Computed values

Compound; Symmetry; System; Method; Remark; Result
BaS2; C2/c; neutral Li interstitial, 24-atom cell; DFT-PBE; -; maximum host-atom displacement 0.350 angstrom
Ru2Co4PtGe2Si2; P3m1; -; MS2; doubtful: it includes the strain energy of another functional's geometry; energy of mixing ΔE_mix (reference states: Ru₂Co₅Ge₂Si₂ and Ru₂Pt₅Ge₂Si₂, both in space group P3m1) -29.90 meV atom⁻¹